Simulation summary

unmodified (-111) face of monoclinic-phase HfO<sub>2</sub>, reaction Hf(SCH3)4* + 4 H* (on O) → Hf vacancy holding 4 H + Hf(SCH3)4(g) at a top Hf atom (originally bonded to 6 O), 1.31 nm² supercell by r2SCAN+rVV10 (remark: not checked against measurements; a state may be metastable; the last uptake includes an O atom's return to its site) → desorption energy of the etch product 5.01 eV
bare, unpassivated (-111) surface of the monoclinic polymorph of ZrO<sub>2</sub>, surface Zr atom (bonded to 8 O; 4.6 Å below the adsorbate-free surface's top heavy atom; one of 2 alike) beside reacted F2 (split into 2 × F (on Zr)), at a coverage of 0.75/nm² by PBEsol ΔSCF on r2SCAN+rVV10 geometries (remark: its lab check passed, but had no case like this; its calibration, in a metal, may not carry over; other products may be lower; less sure for a transition metal in a compound) → core-level Zr 3d5/2 binding energy (from the vacuum level of the adsorbate-free surface, calibrated to one measured line) 186.31 eV
amorphous multicomponent oxide with In, Ga and Zn cations in a mole ratio of 1:3:6, O atom (bonded to 1 Ga and 3 Zn; 3.51 Å from the defect) at interstitial H (charge -1; as a hydroxyl; nearest metals Zn at 2.4 Å, Zn at 2.4 Å, Zn at 2.6 Å, Ga at 2.7 Å and Ga at 2.8 Å) by r2SCAN (remark: not checked against measurements; a learned potential made the glass; metals trap two of the electrons, and in HSE06 such forms are almost never as stable as charge +1; includes a lasting rearrangement of the glass; without the cell's charged background, about 0.2 eV higher per unit of positive charge; with the core hole its sign may differ) → initial-state O 1s binding-energy shift (relative to its element's mean in the defect-free film) -0.36 eV, initial-state O 1s binding-energy shift (relative to the same atom without the defect) -0.41 eV
gaseous CoMe(CO)2⁺, doublet, cation of: dicarbonyl(methyl)cobalt by ωB97X-D3(BJ) (remark: a ground state's spin is unsure) → shortest Co-C distance (center to ligand) 1.822 Å, longest Co-C distance (center to ligand) 1.976 Å, smallest C-Co-C angle 87 degrees, largest C-Co-C angle 169 degrees
V_O in the a-SiO<sub>2</sub>/W(110) stack (two W(110) electrodes, O excess of 1.8 nm⁻²), in the a-SiO<sub>2</sub> dielectric, 3.8 Å from the terminating plane of the electrode at interface 2, first shell of 2 Si, density per area 8.8×10¹³ cm⁻² by HSE06 (remark: one site in one model; includes a wider rearrangement of the stack; not checked against measurements) → formation energy at the electrode's Fermi level (against O2 molecules) 5.46 eV, scavenging energy to move this site's O into the electrode (negative if favourable) (between the electrode's inner atoms) 6.33 eV, energy to move this site's O to the nearer interface (negative if favourable) 1.66 eV
incorporated water (one molecule, as H2O or two hydroxyls) in amorphous In-Ga-Zn-O with [In]:[Ga]:[Zn] = 5:1:3 by HISS (remark: a learned potential made the glass; not checked against measurements, and a related check on crystals missed) → standard deviation over sites beside voids of the energy as two hydroxyls less that as the whole molecule 0.52 eV
gaseous Mo(PhEt)(CO), name: carbonyl(ethylbenzene)molybdenum by ωB97X-D3(BJ) → shortest Mo-C distance (center to ligand) 1.991 Å, longest Mo-C distance (center to ligand) 2.267 Å, C-Mo-PhEt angle 124 degrees
α-quartz SiO<sub>2</sub> (P3<sub>2</sub>21), sodium interstitial (Na<sub>i</sub>), charge 0, spin 1/2, about C1 symmetry, nucleus: O with 2 Si at 1.60 to 1.72 Å and 1 Na at 2.18 Å, 1.72 Å from the atom with the most spin by r2SCAN on HSE06 geometries (remark: this charge is never the stable one) → quadrupole coupling eQVzz/h of ¹⁷O -5.61 MHz, net spin on the atom (in its Voronoi cell) 0.021 electrons